First-principles data

EuZn2Ge2 (P4/nmm, No. 129), (110) in-plane biaxial strain of +1.5%; DFT-PBEsol; largest spin moment on one atom: 6.552 μB; energy relative to the unstrained cell: 3.433 meV/atom; mean in-plane stress, positive in tension: 2.088 GPa
K2OsH5Br (I4mm); DFT-PBEsol (remark: not the ground state); largest spin moment on one atom: 1.177 μB
Hf3VO8 (Cmmm, No. 65), lattice fixed to that of Hf3ZrO8; DFT-PBEsol; largest spin moment on one atom: 1.082 μB
Na2MnAlF7 (Imma); DFT-r2SCAN; largest spin moment on one atom: 4.620 μB
YBiMn2O6 (R3, No. 146); PBE+U; largest spin moment on one atom: 4.560 μB
Li2VO3 (Cc, No. 9), AFM stacking of FM (001) layers; r²SCANh; largest spin moment on one atom: 0.765 μB
MnTe (Cmc2_1, No. 36), +1.5% uniaxial deformation along [010]; DFT-PBEsol; largest spin moment on one atom: 4.038 μB; vs expt.: unstrained MnTe (NiAs type, P63/mmc): ordered moment 5 μB (for Mn)
Ag2VO3 (P21/c); DFT-r2SCAN; largest spin moment on one atom: 1.020 μB
NbFeBi (F-43m, No. 216), lattice fixed to that of NbFeSb; r²SCAN+rVV10; largest spin moment on one atom: 0.000 μB
β-CrPO4 (Cmcm); DFT-PBEsol (remark: not the ground state); largest spin moment on one atom: 2.795 μB; vs expt.: ordered moment 2.5 μB (β, CrVO4 type, for Cr, neutron diffraction)
Gd3GaSb3 (Cmce); PBE+U; largest spin moment on one atom: 6.970 μB
ZnFe2HfO6 (R3), +2.25% shear strain between [0001] and [11-20]; DFT-PBE (remark: doubtful: differences from other cells or methods may come from unequal k-meshes, smearings or other settings); largest spin moment on one atom: 3.510 μB